r²SCAN run on Sr3Ti2O6 (space group I4/mmm) finished: ΔE_f = -3.16 eV per atom
HSE06 run on Hf2NiGeSi (space group C2/m) (remark: doubtful: it includes the strain energy of another functional's geometry) finished: ΔE_f = -0.86 eV per atom
HSE06+D3(BJ) run on TaWS4 (space group Pmmn) (remark: doubtful: it includes the strain energy of another functional's geometry) finished: ΔE_f = -1.12 eV per atom
r²SCAN run on PtAuGa2 (space group Pmc21) finished: ΔE_f = -0.48 eV per atom
r2SCAN+D3(BJ) run on CuCd2GaTe2S2 (space group C2) (remark: doubtful: it includes the strain energy of another functional's geometry) finished: ΔE_f = -0.55 eV per atom
HSE06 run on La2Cu2Ga (space group Immm) (remark: doubtful: it includes the strain energy of another functional's geometry) finished: ΔE_f = -0.35 eV per atom
r²SCAN run on HfZr2Fe4Co5 (space group P1) finished: ΔE_f = -0.19 eV per atom
WC run on Ca4Cd2AsPSb2 (space group Cm) (remark: doubtful: it includes the strain energy of another functional's geometry) finished: ΔE_f = -0.92 eV per atom